{"compound": "Mg2GaSn", "space_group": "I4/mmm", "system": "constrained to the Mg2AlSn lattice", "method": "r2SCAN", "mean distance to the nearest neighbour [Å]": 3.091, "mean distance from the Ga site to its 12 nearest neighbours [Å]": 3.092}
{"compound": "Sr3Sc2O7", "space_group": "I4/mmm", "system": "on the lattice of Ba3Sc2O7", "method": "r2SCAN", "mean distance to the nearest neighbour [Å]": 2.255, "mean distance from the Sr site to its first shell of neighbours [Å]": 2.893}
{"compound": "Cs2Se", "space_group": "Fm-3m", "system": "on the lattice of Cs2S", "method": "r2SCAN", "mean distance to the nearest neighbour [Å]": 3.537, "mean distance from the Se site to its 8 nearest neighbours [Å]": 3.537}
{"compound": "thortveitite-type Sc2Ge2O7", "system": "+1.5% (100) biaxial strain, out-of-plane dimension fixed", "method": "HSE06", "mean distance to the nearest neighbour [Å]": 1.815, "shortest distance from Ge to its first shell of neighbours [Å]": 1.728, "longest distance from Ge to its first shell of neighbours [Å]": 1.774}
{"compound": "NbPt", "space_group": "Amm2", "system": "under uniaxial strain of +1% in the [001] direction, other dimensions fixed", "method": "r2SCAN", "mean distance to the nearest neighbour [Å]": 2.723, "shortest distance from Nb to its first shell of neighbours [Å]": 2.692, "longest distance from Nb to its first shell of neighbours [Å]": 3.099}
{"compound": "Mg2ZnSSe2", "space_group": "P3m1", "system": "on the lattice of Cd2ZnSSe2", "method": "r2SCAN", "mean distance to the nearest neighbour [Å]": 2.520, "mean distance from the Mg site to its 4 nearest neighbours [Å]": 2.581}
{"compound": "Rb2Sr2AsSb", "space_group": "P4mm", "system": "on the lattice of Rb2Ca2AsSb", "method": "HSE06", "mean distance to the nearest neighbour [Å]": 3.225, "mean distance from the Sr site to its 4 nearest neighbours [Å]": 3.158}
{"compound": "HfTa2W3", "space_group": "Cmm2", "system": "constrained to the TiTa2W3 lattice", "method": "r2SCAN", "mean distance to the nearest neighbour [Å]": 2.726, "mean distance from the Hf site to its 14 nearest neighbours [Å]": 3.030}
{"compound": "GeB", "space_group": "Iba2", "system": "on the lattice of GeC", "method": "r2SCAN", "mean distance to the nearest neighbour [Å]": 1.836, "mean distance from the B site to its first shell of neighbours [Å]": 1.634}
{"compound": "YGaSe2", "space_group": "Pm", "system": "constrained to the LaGaSe2 lattice", "method": "PBEsol", "mean distance to the nearest neighbour [Å]": 2.684, "mean distance from the Y site to its 9 nearest neighbours [Å]": 3.077}
{"compound": "SrMg3SnN4", "space_group": "Cm", "system": "+2.25% (001) biaxial strain, out-of-plane dimension fixed", "method": "HSE06", "mean distance to the nearest neighbour [Å]": 2.143, "shortest distance from Sr to its first shell of neighbours [Å]": 2.739, "longest distance from Sr to its first shell of neighbours [Å]": 2.739}
{"compound": "L12-ordered AgCu3", "system": "constrained to the PdCu3 lattice", "method": "r2SCAN", "mean distance to the nearest neighbour [Å]": 2.597, "mean distance from the Ag site to its 12 nearest neighbours [Å]": 2.597}
{"compound": "Mo2Ru3Ni", "space_group": "P-6m2", "system": "shear strain of +2.25% between the [11-20] and [1-100] directions", "method": "PBEsol", "mean distance to the nearest neighbour [Å]": 2.609, "shortest distance from Ru to its first shell of neighbours [Å]": 2.560, "longest distance from Ru to its first shell of neighbours [Å]": 2.747}
{"compound": "NbHf2SiC4", "space_group": "P3m1", "system": "on the lattice of NbTi2SiC4", "method": "r2SCAN", "mean distance to the nearest neighbour [Å]": 1.967, "mean distance from the Hf site to its 4 nearest neighbours [Å]": 2.074}
{"compound": "NaRhSe2", "space_group": "R-3m", "system": "constrained to the NaRhS2 lattice", "method": "r2SCAN", "mean distance to the nearest neighbour [Å]": 2.534, "mean distance from the Se site to its 3 nearest neighbours [Å]": 2.455}
{"compound": "ZnTe", "space_group": "P6422", "system": "+6.75% shear strain between [0001] and [1-100]", "method": "HSE06", "mean distance to the nearest neighbour [Å]": 2.657, "shortest distance from Zn to its first shell of neighbours [Å]": 2.645, "longest distance from Zn to its first shell of neighbours [Å]": 2.755}